DFT results

crystal  system  functional  remark  isotropic ²⁹Si hyperfine coupling a [MHz]  axial ²⁹Si hyperfine coupling b (A∥ = a + 2b) [MHz]
Si  substitutional Ag (Ag$_\text{Si}$), charge -2, spin 1/2, about C1 symmetry, nucleus: Si with 4 Si at 2.36 to 2.37 Å, 7.64 Å from the atom with the most spin  r2SCAN on HSE06 geometries  the isotropic part lacks core polarization  -34.1  -3.39